Calculated properties

r2SCAN shifted to the HSE06 gap predicts that alpha-Li2MnSnS4 has a refractive index at 589 nm for light polarized along a of 2.26, a b-axis refractive index at 589 nm of 2.22 and an index of refraction along c at a wavelength of 589 nm of 2.25.
r²SCAN gives LiV4S8 [C2/m] a volume per atom of 18 Å³ per atom.